Calculated properties

Task: estimate the DFT-r2SCAN result for substitutional Co on the Ag site at the maximum of the generalized stacking fault energy (GSFE) curve for 1/6[11-2] slip on the (111) plane in Ag in Fm-3m.
Answer: magnetic moment of Co (on the site nearest the fault plane) 2.01 μB and magnetic moment of Co (far from the fault) 2.02 μB

Task: estimate the ωB97M-V without VV10//ωB97X-D3(BJ) result for gaseous GeMeBr2 (name: dibromo(methyl)germanium) (remark: not checked against measurements).
Answer: mean static electronic polarizability 13.7 Å³

Task: estimate the r2SCAN+rVV10 result for a free-standing (100) slab of tetragonal (P42/nmc) ZrO2 with 8 cation layers (top and bottom surfaces each with 3 HF added per 37 Å², Miller indices of the 3.6 × 3.6 × 5.2 Å cell) (remark: not checked against measurements).
Answer: energy of the crystal that it was cut from relative to the bulk monoclinic (P21/c) phase 60.9 meV per cation

Q: What does DFT-HSE06 give for wurtzite Al0.67Sc0.33N with B on 4.17% of the cation sites (stress-free, one quasi-random Al30Sc16B2N48 cell)?
A: The longitudinal sound speed along c at open circuit is 8.87 km/s.

Task: estimate the RPBE on r2SCAN+rVV10 geometries result for isolated Rh atom on substrate-free 1T-ZrS2 single layer with a cross-layer S vacancy pair on nearest-neighbour top and bottom sites (remark: the same calculation in r2SCAN+rVV10 missed its lab check; the empty opening is metastable).
Answer: binding energy (at its deepest site, against the free atom, positive if bound) 5.18 eV, energy relative to the free atom (at the transition state for passing through) -4.16 eV, energy relative to an adatom on the pristine sheet (at its deepest site) -1.21 eV and energy relative to an adatom on the pristine sheet (at the transition state for passing through) -0.19 eV

Q: What does DFT-r2SCAN give for Cu impurity at the Σ5 (210)[001] symmetric tilt grain boundary in face-centered cubic Al (Γ = 1/0.89 atoms/nm²) (remark: this method missed its lab check)?
A: The segregation energy from a substitutional site in bulk Al (negative if bound) (most stable site) is -0.57 eV.

Task: estimate the DFT-HSE06 result for the hydrogen–fluorine complex (H(i)–F(i)) in α-quartz O2Si (charge -1, spin 1/2, about C1 symmetry, nucleus: O with 2 Si at 1.60 to 1.62 Å, 2.57 Å from the atom with the most spin, the higher in isotropic coupling's size of 2 such) (remark: this charge is never the stable one).
Answer: principal ¹⁷O hyperfine value (smallest in size) -3.54 MHz, principal ¹⁷O hyperfine value (middle in size) -3.59 MHz, principal ¹⁷O hyperfine value (largest in size) -11.1 MHz and core-polarization part of the isotropic ¹⁷O hyperfine coupling 1.67 MHz

Task: estimate the r2SCAN with half a core hole result for an O atom (of a hydroxyl; neighbours Ga at 1.97 Å (which has 5 O), Zn at 2.10 Å (4 O), Zn at 2.21 Å (4 O); H at 0.971 Å; 0.97 Å from the defect) at interstitial H (charge +1; as a hydroxyl; nearest metals Ga at 2.3 Å, Zn at 2.4 Å, Zn at 2.5 Å, Zn at 2.6 Å and In at 3.1 Å) in amorphous 1:1:2 indium-gallium-zinc oxide (broadened by 1 eV, energy scale aligned to the experimental peak of ZnO) (remark: not checked against measurements; a learned potential made the glass).
Answer: peak cross-section of the O K-edge absorption (1st of 3 peaks) 1.47 Mb, peak cross-section of the O K-edge absorption (2nd of 3 peaks) 1.02 Mb and peak cross-section of the O K-edge absorption (3rd of 3 peaks) 0.96 Mb

Task: estimate the rev-vdW-DF2 result for SiCl2(ads) on Si-precovered Ru(0001) with an Si areal density of 15.7 × 10^14 cm⁻² (lateral cell area: 1.02 nm²) (remark: the layer is metastable).
Answer: shortest bond from adsorbate Si to surface Si 2.40 Å and longest Cl-Si bond length within the adsorbate 2.09 Å

Task: estimate the ωB97M-V//ωB97X-D3(BJ) result for gaseous AlMeI (name: iodo(methyl)aluminium).
Answer: change in the cation's energy on relaxing from the neutral's geometry -0.90 eV and change in the anion's energy on relaxing from the neutral's geometry -0.51 eV

Q: What does HSE06 on r2SCAN geometries give for an In atom (bonded to 5 O; to 6 O without the defect; 2.83 Å from the defect) at an O vacancy holding two H (charge +2; as one H on metal and a hydroxyl; the missing O was bonded to 3 In and 1 Zn; nearest metals In at 1.9 Å, In at 2.3 Å, Zn at 2.6 Å, In at 2.8 Å and In at 3.4 Å) in amorphous 10:1:1 indium-gallium-zinc oxide (remark: such values missed their lab check, which had only other elements; a learned potential made the glass)?
A: The quadrupole coupling C_Q of ¹¹⁵In is -316 MHz.

Task: estimate the ωB97X-D3(BJ) result for gaseous Ni(O)H (name: hydridooxonickel) (remark: a ground state's spin is unsure).
Answer: Hirshfeld charge on the Ni atom 0.41 e, Hirshfeld charge on the O atom -0.25 e, Hirshfeld charge on the H atom -0.16 e, Hirshfeld spin population on the Ni atom 1.83, Hirshfeld spin population on the O atom 1.13 and Hirshfeld spin population on the H atom 0.03

Task: estimate the r2SCAN+rVV10 result for the etch step (*Si)2(*SiF)Si• + F2(g) → (*Si)2(*SiF)SiF + F(g) (the dangling bond taking F from F2) on Si(100)-(2×1):F with one F on each dimer atom (A = 1.18 nm² per surface cell) (remark: this method missed its lab check on barriers; no saddle was found; other bonds change too; semilocal DFT tends to lower or remove radicals' barriers; the path was followed in a higher electronic state).
Answer: overall barrier (largest rise from any state to a later one, desorption included) 3.74 eV

Q: What does LAK ΔSCF on r2SCAN geometries give for a hydroxyl's O at interstitial H (charge -1; with two electrons trapped on metals) in amorphous ternary oxide containing indium and zinc in a mole ratio of 5 to 1 (remark: a learned potential made the glass; most sites may ionize in a larger cell; most sites include a lasting rearrangement of the glass; most sites are probably less stable than at charge +1)?
A: The scatter (1σ) of the core-level O 1s binding-energy shift (over 8 sites) is 0.40 eV.

Task: estimate the transition-state theory on r2SCAN+rVV10 result for a single Ir adatom on Mo(110) under 1.5% of biaxial compression (remark: not checked against measurements).
Answer: rate per path of hopping in the easiest direction (25 °C) 0.022 s⁻¹, rate per path of hopping in the easiest direction (100 °C) 13 s⁻¹, rate per path of hopping in the easiest direction (250 °C) 19000 s⁻¹ and rate per path of hopping in the easiest direction (400 °C) 1.1e+06 s⁻¹

Q: What does ωB97M-V//ωB97X-D3(BJ) give for gaseous Se(NH2)(NEtMe) (name: amido(ethylmethylamido)selenium)?
A: The Se 4p share of the orbital emptied by vertical ionization is 92 % and the root-mean-square radius of the orbital emptied by vertical ionization is 1.5 Å.

Task: estimate the DFT-r2SCAN result for a vacancy of N next to a vacancy of Si in β-Si3N4 in P63/m (charge -1, on the N site with 3 Si at 1.73 Å and the N site with 3 Si at 1.73 to 1.74 Å) (remark: such values missed their lab check; the frozen core may make Si's shifts 10 to 20% too large).
Answer: initial-state Si 2p binding-energy shift from the perfect crystal (one atom 1.9 Å from the defect's centre) -0.26 eV, initial-state Si 2p binding-energy shift from the perfect crystal (one atom 2.3 Å from the defect's centre) -0.20 eV, initial-state Si 2p binding-energy shift from the perfect crystal (one atom 2.7 Å from the defect's centre) -0.29 eV, initial-state Si 2p binding-energy shift from the perfect crystal (one atom 3.4 Å from the defect's centre, the lower in value of 2 sorts there) -1.51 eV, initial-state Si 2p binding-energy shift from the perfect crystal (one atom 3.4 Å from the defect's centre, the higher in value of 2 sorts there) -0.29 eV and initial-state Si 2p binding-energy shift from the perfect crystal (one atom 3.7 Å from the defect's centre) -1.43 eV

Q: What does HSE06 on r2SCAN geometries give for a Zn atom (bonded to 4 O; 3.99 Å from the defect) at an O vacancy (charge +2; the missing O was bonded to 1 In, 1 Ga and 1 Zn; nearest metals Zn at 2.4 Å, In at 2.9 Å, Ga at 3.2 Å, Ga at 3.3 Å and Ga at 3.4 Å) in amorphous 1:3:2 indium-gallium-zinc oxide (remark: such values missed their lab check; a learned potential made the glass)?
A: The quadrupole coupling C_Q of ⁶⁷Zn is 37.7 MHz.

Task: estimate the rev-vdW-DF2 result for SiClN(CH3)2 adsorbed on Si-terminated PtSi(011) (axes b < a < c) (remark: this method missed its lab check).
Answer: formation energy (against CH4(g), NH3(g), SiH4(g), HCl(g) and H2(g)) -0.78 eV

Q: What does r2SCAN on rescaled PBEsol geometries give for a free-standing [2-1-10] nanowire (d = 1.27 nm) of Co in P6_3/mmc (30-atom repeat unit)?
A: The density of states at the Fermi level is 0.796 states/(eV atom).

Q: What does ωB97M-V/C-PCM//B3LYP-D4 give for phosphorus–oxygen bond rupture in a cluster model of P2O5–SiO2 glass, PO(OH)2-OPO(OH)2, on reaction with the OH⁻ anion in aqueous media (reactants plus 3 explicit H2O, etchant conc. 1 M, dissociative mechanism) (remark: this method missed its lab check)?
A: The Gibbs energy of the reactant complex relative to the separated reactants (25 °C) is -112.7 kJ/mol, the Gibbs energy of the intermediate relative to the separated reactants (with the bond broken and nothing in its place, 25 °C) is -9.4 kJ/mol and the Gibbs energy of the product complex relative to the separated reactants (25 °C) is -148.0 kJ/mol.

Q: What does RPBE on r2SCAN+rVV10 geometries give for isolated Mg atom on substrate-free 1T-SnS2 single layer with a cross-layer S vacancy pair on nearest-neighbour top and bottom sites (remark: the same calculation in r2SCAN+rVV10 missed its lab check)?
A: The binding energy (at its deepest site, against the free atom, positive if bound) is 3.35 eV and the energy relative to an adatom on the pristine sheet (at its deepest site) is -1.61 eV.

Task: estimate the rev-vdW-DF2 result for the reaction CCN* → CN* + C* on Al-terminated θ-CuAl2(001) (remark: this method missed its lab check; the surface itself rearranges).
Answer: activation barrier from the adsorbed reactant 1.97 eV

Task: estimate the HISS result for aluminum on the zinc site with added hydrogen near the interface of a-Al2O3 on a-InGaZn4O7 (0.1 Å from interface 1 on the amorphous InGaZn4O7 side) (remark: one site in one model; one charge is only metastable; the passivant doesn't stay bonded at the defect; its depth differs with its charge; the same calculation in HSE06 missed its lab check).
Answer: transition level above valence band of amorphous InGaZn4O7 (+2/+1) 5.81 eV